Q: What does DFT-PBEsol give for C substituting for N (next to 4 Hf, 1 Mo and 1 Ti) in Hf2TiMoN2 [Amm2] (1 in 8)?
A: The substitution energy is 1.76 eV.

Task: estimate the DFT-r2SCAN result for the Zn$_\text{Ag}$ defect (next to 3 Ag, 12 Au and 1 Sr) in Ag$_3$Au$_8$Sr [Cm] (site fraction 1/9).
Answer: substitution energy 0.21 eV

Task: estimate the DFT-r2SCAN result for the (11$\bar{2}$0) face of Fe$_3$Ti$_2$Sb$_2$ [R3m] (10.4-Å-thick slab).
Answer: ionization energy 4.16 eV

Task: estimate the HSE12s result for Au$_2$Pd$_{25}$Nb$_9$ [Cm] (near configuration).
Answer: density of states within about 0.4 eV of the Fermi level 0.409 states/eV per atom

Task: estimate the HSE12s result for Sc3VRu4 [P4/mmm].
Answer: density of states within about 0.4 eV of the Fermi level 0.341 states/eV per atom

Task: estimate the vdW-DF-C09 result for the neutral Cu$_\text{Rh}$ defect in CuRhScSi$_2$ [I$\bar{4}$m2] (25-atom host supercell).
Answer: density of states within about 0.4 eV of the Fermi level 0.502 states/eV per atom

Q: What does PET-MAD-S 1.6 (machine-learned potential) give for the (001) face of NbScB$_3$ [Cmcm] (10.9-Å-thick slab)?
A: The surface energy is 3.39 J/m².

Task: estimate the DFT-r2SCAN result for the Zr$_\text{Ti}$ defect in NbTiPb$_2$O$_6$ [P4/mmm] (site fraction 1/4).
Answer: substitution energy -0.32 eV

Task: estimate the DFT-r2SCAN result for a neutral Se vacancy in Tl2HgSe2 [P21/c] (30-atom cell, from the pure elements).
Answer: formation energy 1.08 eV

Task: estimate the DFT-PBEsol result for the (10$\bar{1}$1) face of EuGe2-type BaSi$_2$ (11.6-Å-thick slab).
Answer: surface energy 0.57 J/m²

Q: What does MVS give for a neutral Br vacancy (site 1 of 2) in KNaSr2Br6 [R3] (30-atom cell)?
A: The net spin moment of the cell is 1.002 μB and the largest spin moment on one atom is 0.037 μB.

Task: estimate the DFT-PBEsol result for the (110) face of ZnIrScY [F$\bar{4}$3m] (4.7-Å-thick slab).
Answer: density of states within about 0.2 eV of the Fermi level 1.064 states/eV per atom

Q: What does DFT (LDA) give for Ti4FeNi [Cmmm]?
A: The density of states within about 0.2 eV of the Fermi level is 1.112 states/eV per atom.

Q: What does HISS give for the (111) face of CrSc$_2$H$_6$ [Fm$\bar{3}$m] (15.0-Å-thick slab)?
A: The ionization energy is 3.69 eV.

Q: What does DFT-HSE06 give for the (101) face of MnHf$_2$B$_2$ [P4/mbm] (5.8-Å-thick slab) (remark: doubtful: it includes the strain energy of another functional's geometry)?
A: The surface energy is 2.75 J/m².

Task: estimate the r2SCAN+SOC result for YNbN2 [Pnma].
Answer: formation energy -1.62 eV per atom

Q: What does DFT (LDA) give for the neutral H$_\text{i}$ defect in keutschite (Cu$_2$AgAsS$_4$) (40-atom cell, chemical potentials of the pure elements) (remark: doubtful: it includes the strain energy of another functional's geometry)?
A: The formation energy is 0.47 eV.

Task: estimate the DFT-PBEsol result for the (10$\bar{1}$0) face of Sn$_3$Cu$_2$Au [P$\bar{3}$m1] (10.9-Å-thick slab).
Answer: surface energy 0.89 J/m²

Task: estimate the rev-vdW-DF2 result for a sheet of W2ReS6 [Cm] (2 layers).
Answer: density of states within about 0.2 eV of the Fermi level 0.517 states/eV per atom

Q: What does DFT-HSE06 give for the (001) face of CuSr$_2$P$_2$O$_8$ [C2/m] (18.8-Å-thick slab) (remark: not the ground state)?
A: The ionization energy is 7.11 eV.

Task: estimate the vdW-DF2 result for Bi$_4$PdNi$_3$Zr$_4$ [Fmm2].
Answer: density of states within about 0.4 eV of the Fermi level 0.726 states/eV per atom

Task: estimate the DFT-r2SCAN result for Be substituting for Ga in AgGaTe2 [I-42d] (1 in 8).
Answer: substitution energy 0.66 eV

Task: estimate the DFT-r2SCAN result for the N$_\text{O}$ defect (site 2 of 6) in ZrSc$_3$O$_6$ [P2$_1$/m] (site fraction 1/24).
Answer: density of states within about 0.4 eV of the Fermi level 0.071 states/eV per atom

Task: estimate the r2SCAN+rVV10 result for the (110) face of Zn$_3$Ca$_2$Sr [P4/mmm] (10.4-Å-thick slab).
Answer: surface energy 0.78 J/m²